Calculated properties

PPt3Y (P4mm, no. 99) | DFT-r2SCAN | ΔE_f -1.12 eV atom⁻¹
AuCuGeSe4Zn (I-4, no. 82) | DFT-HSE06 | ΔE_f -0.38 eV atom⁻¹
PbTa2 (Cmcm, no. 63) | MACE-MPA-0 (machine-learned potential) | ΔE_f 0.38 eV atom⁻¹
SrMgAlNbO6 (F-43m) | DFT-r2SCAN | ΔE_f -3.00 eV atom⁻¹
B2Ti2V (P4/mbm, no. 127) | DFT-r2SCAN | ΔE_f -0.68 eV atom⁻¹
Br2FHRb4 (P2/m, no. 10) | r2SCAN+D3(BJ) (remark: doubtful: it includes the strain energy of another functional's geometry) | ΔE_f -1.84 eV atom⁻¹
AgBrO2Sr2 (R-3m, no. 166) | AM05 (remark: doubtful: it includes the strain energy of another functional's geometry) | ΔE_f -1.97 eV atom⁻¹
Ag3PSe4 (Pmn21) | DFT-HSE06 | ΔE_f -0.20 eV atom⁻¹
Ag2SiSrTe4 (I222, no. 23) | DFT (LDA) (remark: doubtful: it includes the strain energy of another functional's geometry) | ΔE_f -0.39 eV atom⁻¹
Al5As3Se3 (Pmm2, no. 25) | DFT-PBEsol | ΔE_f -0.60 eV atom⁻¹
BiNa3S4 (I-42m, no. 121) | DFT-HSE06 | ΔE_f -0.70 eV atom⁻¹
BiBr3Cl3HgNa (P1, no. 1) | DFT (LDA) (remark: doubtful: it includes the strain energy of another functional's geometry) | ΔE_f -1.13 eV atom⁻¹
Cr2Li3MoO6 (C2/m, no. 12) | RPA@r2SCAN | ΔE_f -2.17 eV atom⁻¹
Nb3W5 (Im-3m, no. 229) | DFT-HSE06 (remark: doubtful: it includes the strain energy of another functional's geometry) | ΔE_f -0.05 eV atom⁻¹
Hg3S2Se (Imm2, no. 44) | DFT-HSE06 | ΔE_f -0.27 eV atom⁻¹
Ge4SiSn3 (Amm2, no. 38) | DFT-PBEsol | ΔE_f 0.09 eV atom⁻¹
CuIn2 (P4/nmm, no. 129) | DFT (LDA) (remark: doubtful: it includes the strain energy of another functional's geometry) | ΔE_f 0.06 eV atom⁻¹
As2Mg2Zn (P3m1, no. 156) | DFT-HSE06 (remark: doubtful: it includes the strain energy of another functional's geometry) | ΔE_f -0.59 eV atom⁻¹
LaO2 (I4/mmm) | DFT-PBEsol | ΔE_f -2.48 eV atom⁻¹
LaSeTeY (R3m, no. 160) | DFT-PBEsol | ΔE_f -1.73 eV atom⁻¹
Ba2BiO5Sb (P21, no. 4) | MACE-MPA-0+D3(BJ) (machine-learned potential) | ΔE_f -2.21 eV atom⁻¹
AlGaN2 (R3m, no. 160) | DFT-HSE06 (remark: doubtful: it includes the strain energy of another functional's geometry) | ΔE_f -1.06 eV atom⁻¹
Ba2ScSr (P4mm, no. 99) | optB88-vdW | ΔE_f 0.20 eV atom⁻¹
Mg2PbS3 (P-3m1) | DFT-r2SCAN | ΔE_f -1.29 eV atom⁻¹
AgMg4Rh (P4/mmm, no. 123) | DFT-HSE06 | ΔE_f -0.34 eV atom⁻¹
Cl3Cs2Tl (Immm, no. 71) | DFT (LDA) | ΔE_f -1.81 eV atom⁻¹
Ga2InS3Sc6 (C2/m, no. 12) | DFT (LDA) (remark: doubtful: it includes the strain energy of another functional's geometry) | ΔE_f -1.37 eV atom⁻¹
AgNi2PdSn2 (Cmmm, no. 65) | DFT-PBEsol | ΔE_f -0.15 eV atom⁻¹
L11 PdPt | OFR2 (remark: doubtful: it includes the strain energy of another functional's geometry) | ΔE_f -0.04 eV atom⁻¹
BaO6Ta2 (P-31m, no. 162) | DFT-HSE06 | ΔE_f -3.12 eV atom⁻¹
Be2P3SbSi2 (C2, no. 5) | r2SCAN+D3(BJ) (remark: doubtful: it includes the strain energy of another functional's geometry) | ΔE_f -0.28 eV atom⁻¹
Hg4SSeTe2 (I-42m, no. 121) | r2SCAN+D3(BJ)-ATM | ΔE_f -0.20 eV atom⁻¹